Computed values

[r2SCAN+rVV10] NiPS3 (space group C2/m): band-gap shift per unit pressure = -29.5 meV/GPa, calculated ∂Eg/∂(ln V) = 0.89 eV, calculated aV (lowest direct gap) = 1.02 eV, d ln μ/d ln V of the magnetic moment μ = 0.10, bulk modulus B = 30.1 GPa